a-Al2O3 with a crystalline Ta3HfC4 metal gate, with 4.5 O/nm² at the interface; r2SCAN meta-GGA (remark: a learned potential made the glass); metal work function after separation from the dielectric 4.797 eV
ScIn3/SiGe (100); r2SCAN meta-GGA; interface energy E_int 0.64 J m⁻²
a-ZrO2 with a TiSi3 metal gate; r2SCAN meta-GGA (remark: a learned potential made the glass); metal work function after separation from the dielectric 4.220 eV; unrelaxed work of separation 1.890 J m⁻²
C15 YRh2 (100) on a cubic Cu3VS4 (100) substrate; r2SCAN+rVV10; shortest interatomic distance across the interface 2.27 Å
Pmc21 AlGaN2(100) [wurtzite (11-20)] on Pnna SnWO4(010); r2SCAN+rVV10; work of interfacial separation 1.00 J m⁻²; shortest interatomic distance across the interface 1.86 Å; interface dipole 1.37 eV
film of rhombohedral MgAl2Se4 (0001) on hexagonal WSe2 (0001); r2SCAN+rVV10 with HSE06 band edges; hole barrier from MgAl2Se4 into WSe2 -0.25 eV; electron barrier from WSe2 into MgAl2Se4 0.29 eV
a-HfO2 with a largely disordered Be3Al metal gate; r2SCAN meta-GGA (remark: a learned potential made the glass); metal work function after separation from the dielectric 4.204 eV; unrelaxed work of separation 2.623 J m⁻²
TeO2 (101) (paratellurite structure) covered by CuZn (110); r2SCAN+rVV10; interlayer distance at the interface 1.58 Å